First-principles data

Task: estimate the r2SCAN+rVV10 result for a freestanding HfO<sub>2</sub> membrane with (100) faces and 6 cation layers, derived from the antipolar orthorhombic Pbca polymorph (indexing cell 10.0 Å × 5.2 Å × 5.0 Å, O-to-NH substitution density of 1 per 26 Å² per side) (remark: not checked against measurements).
Answer: surface stress along the cell's 5.04 Å edge (positive if tensile) 2.93 N/m, surface stress perpendicular to the cell's 5.04 Å edge (positive if tensile) 3.39 N/m and magnitude of the shear surface stress along the cell's 5.04 Å edge 0.01 N/m